With GGA-PBEsol, we obtain for ScIrAl2 (space group Cmcm) a calculated band gap of 0.00 eV.

With r2SCAN+D3(BJ)-ATM, we obtain for the (11-20) face of LiAuH2 (space group R-3m) (14.1-Å-thick slab) a surface energy of 0.54 J/m².

With SCAN+rVV10, we obtain for a Ge substitutional on Ga (Ge_Ga) (site 2 of 5) in In3Ga5P7As (space group Cm) (1 of 10 replaced) (remark: doubtful: the moment doesn't fit the electron count, so bands are partly filled on this k-mesh) a net spin moment of the cell of 0.575 μB and a largest spin moment on one atom of 0.079 μB.

With r2SCAN+rVV10, we obtain for a Cl substitutional on O (Cl_O) (site 1 of 2) in inverse trirutile WV2O6 (1 of 24 replaced) a substitution energy of 3.24 eV.